Calculated properties

Compound & Space group & Functional & Bulk modulus K [GPa] \\
\hline
orthorhombic Cu$_{5}$Y$_{3}$ & #62 & r²SCAN & 85 \\
monoclinic Al$_{4}$MoRe$_{7}$ & #8 & r²SCAN & 264 \\
trigonal LiS$_{6}$Ta$_{2}$ & #162 & r2SCAN+D4 & 35 \\
rhombohedral CsLa$_{2}$Sb$_{2}$Te$_{2}$Th & #166 & r2SCAN+rVV10 & 43 \\